CdI2-type NiO<sub>2</sub>, In<sub>Ni</sub> defect, 1/9 substitution
functional: r2SCAN+D3(BJ)
unit-cell edge length a: 2.835 Å
lattice parameter c: 4.331 Å
average nearest-neighbor distance at the 6-coordinate dopant site: 2.095 Å
relative variation of the volume per atom: 3.032 %

Ga<sub>3</sub>In<sub>3</sub>N<sub>5</sub>As in P3m1
functional: DFT-r2SCAN
unit-cell edge length a: 3.479 Å
lattice parameter c: 17.38 Å